## amorphous Al2O3 film surface with an areal OH density of 7.2/nm², reaction [CH3S]* + MoCl5 → Cl* + [CH3S]MoCl4 at a full inhibitor layer of methanethiol (bound by MeSH + OH* → CH3S* + H2O; 4.5 per nm²), less one molecule per cell,, lateral cell area 1.11 nm², under 10 Pa of gas
transition-state theory on optB88-vdW//r²SCAN+rVV10 results
remark: not checked against measurements; an unconfirmed saddle; one patch of a glass that a learned potential made; the slab has a lower form; with estimated vibrations
log10 of the net rate per site in s⁻¹, ignoring competing reactions (250 °C): 4.1
log10 of the net rate per site in s⁻¹, ignoring competing reactions (400 °C): 4.1
log10 of the net rate per site in s⁻¹, ignoring competing reactions (550 °C): 4.0

## Mn at the Cu(111)/β-Si3N4(0001) coincidence interface, solute on the most compressed Cu site, one per 0.50 nm², 9:1 cell match, 0° rotation, Si3N4 strain -0.3% and -0.3%
r²SCAN results
remark: not checked against measurements; an idealized interface, with no sites tried inside the Si3N4
segregation energy from a substitutional site in bulk Cu (negative if bound): 0.07 eV

## tetragonal (P42/nmc) Hf0.5Zr0.5O2 with Ti on 6.25% of the cation sites, clamped to the polar phase's (111) plane at +2% biaxial strain, in its own lowest orientation, one quasi-random Hf15Zr15Ti2O64 cell
r²SCAN+rVV10 results
remark: the tetragonal cell is distorted, and is tetragonal only on average
effective coordination number of Ti: 5.0
mean bond length of Ti: 1.934 Å
effective coordination number of Hf: 6.1
mean bond length of Hf: 2.108 Å
effective coordination number of Zr: 6.7
mean bond length of Zr: 2.152 Å

## vapor-phase conversion of MoF6 and CH3 into MoF5 and CH3F by an abstraction mechanism
ωB97X-D3(BJ) results
reaction entropy at 298 K and 1 bar: 40.7 J/(mol K)
zero-point contribution to the reaction enthalpy: 16.4 kJ/mol

## splitting of chemisorbed SiFI into adsorbed SiI and a fluorine adatom on Si-terminated TaSi2(10-12)
RPBE//rev-vdW-DF2 results
remark: not checked against measurements
reaction energy (each species adsorbed separately): -0.49 eV

## isolated slab with 5 metal-atom layers built from bulk ferroelectric Pca21 Hf0.5Zr0.5O2 in the (111) orientation, polar axis along c, alternating Hf/Zr layers, 3 F⁻ added to the positive face and 3 F substituted for O on the negative face per 1×2 cell (91 Å²)
r²SCAN+rVV10 results
remark: not checked against measurements
mean bond length of F bound to 2 cations (at the polarization's positive face): 2.16 Å
mean Bader charge of F bound to 2 cations (at the polarization's positive face): -0.78 e
mean bond length of O bound to 2 cations (at the polarization's positive face): 2.01 Å
mean Bader charge of O bound to 2 cations (at the polarization's positive face): -1.26 e
mean bond length of O bound to 3 cations (at the polarization's positive face): 2.18 Å
mean Bader charge of O bound to 3 cations (at the polarization's positive face): -1.33 e

## amorphous phase of LaAlO3, reaction La-O + H2O → La-OH + H-O of one molecule with one La-O bond, at one 2.48 Å bond picked as typical, with the attacked La bonded to 8 O, and the leaving O to 4 La at angles of 94°, 98° and 147° to the bond, before the molecule comes
r²SCAN+rVV10 results
remark: a learned potential made the glass
Bader charge of the attacked La: 2.15 e
Bader charge of the leaving O: -1.36 e

## oxygen vacancy (V_O) close to the interface of ZnO(11-20) with amorphous Al2O3, 0.5 Å into the amorphous Al2O3 from interface 1, total charge +2, reaction: H in the O vacancy + H on a nearby anion → the vacancy + H2
r²SCAN results
remark: one path at one site in one model; the products have a lower arrangement; only H's modes are counted; not checked against measurements
zero-point correction to the forward barrier (with hydrogen): -0.130 eV
zero-point correction to the forward barrier (with deuterium): -0.092 eV
zero-point correction to the reverse barrier (with hydrogen): -0.053 eV
zero-point correction to the reverse barrier (with deuterium): -0.038 eV
zero-point correction to the reaction energy (with hydrogen): -0.076 eV
zero-point correction to the reaction energy (with deuterium): -0.054 eV

## amorphous oxide with a metal composition of In:Ga:Zn = 2:1:1, O atom (neighbours Ga at 1.82 Å (which has 4 O), Zn at 1.88 Å (4 O), Zn at 2.01 Å (4 O), Ga at 2.22 Å (5 O); 3.53 Å from the defect) at an O vacancy (charge +2; the missing O was bonded to 2 In and 2 Zn; nearest metals Zn at 1.8 Å, Zn at 2.1 Å, In at 2.3 Å, In at 2.7 Å and Ga at 3.3 Å)
r²SCAN results
remark: such values missed their lab check; a learned potential made the glass; includes a lasting rearrangement of the glass; the sign means little, as η is near 1
quadrupole coupling C_Q of ¹⁷O: -2.28 MHz
field-gradient asymmetry η: 0.98

## amorphous oxide with a metal composition of In:Ga:Zn = 3:1:2, O atom (bonded to 3 In and 1 Ga; 2.95 Å from the defect) at an O vacancy holding one H (charge +1; as H on metal; the missing O was bonded to 3 In; nearest metals In at 2.0 Å, In at 2.0 Å, In at 2.2 Å, Ga at 3.5 Å and Zn at 3.7 Å)
r²SCAN results
remark: such values missed their lab check; a learned potential made the glass; the sign means little, as η is near 1
quadrupole coupling C_Q of ¹⁷O: -1.67 MHz
field-gradient asymmetry η: 0.99

## gaseous InEt⁺, doublet, cation of: ethylindium
ωB97X-D3(BJ) results
Hirshfeld charge on the In atom: 0.77 e
Hirshfeld charge on the ethyl ligand: 0.23 e
Hirshfeld spin population on the In atom: 0.31
Hirshfeld spin population on the ethyl ligand: 0.69

## CO adsorbate on a clean AlN(10-10) substrate, molecularly adsorbed at 1.08 per nm²
r²SCAN+rVV10 results
remark: not checked against measurements
adsorption energy (negative if bound): -0.91 eV

## the reaction cyclo[CH2CHCHCHCHCHCHCH]* → cyclo[CCHCH2CHCHCHCHCH]* + H* on Cu(111)
rev-vdW-DF2 results
C-H distance in the transition state (breaking bond): 1.95 Å
magnitude of the transition state's imaginary frequency (rigid slab): 880 cm-1
net Bader charge on the adsorbate in the transition state: -0.64 e
zero-point correction to the forward barrier: -0.22 eV

## anatase TiO2 co-doped with 1 Ga substituting for Ti and 1 interstitial H per 16 formula units, lowest in energy of the arrangements tried, cell shape and volume relaxed, space group P1, parent anatase cell axes with a ≤ b
DFT-LDA results
remark: not checked against measurements
lattice constant a: 3.739 Å
lattice constant b: 3.745 Å
lattice constant c: 9.493 Å
volume per formula unit: 33.23 Å³
largest deviation of a cell angle from 90°: 0.1 degrees

## amorphous Ga-Zn oxide (Ga:Zn = 1:2), O atom (bonded to 3 Ga; 2.86 Å from the defect) at an O vacancy (charge 0; the missing O was bonded to 2 Ga and 1 Zn; nearest metals Ga at 1.6 Å, Ga at 1.6 Å, Zn at 2.9 Å, Zn at 3.4 Å and Zn at 3.4 Å)
r²SCAN results
remark: not checked against measurements; a learned potential made the glass; includes a lasting rearrangement of the glass; with the core hole its sign may differ
initial-state O 1s binding-energy shift (relative to its element's mean in the defect-free film): 0.09 eV
initial-state O 1s binding-energy shift (relative to the same atom without the defect): -0.34 eV

## CH2CHCHCH2O* → CH2CHCHCHO* + H* on Rh(211)
RPBE//rev-vdW-DF2 results
remark: not checked against measurements
reaction energy (each species adsorbed separately): -0.82 eV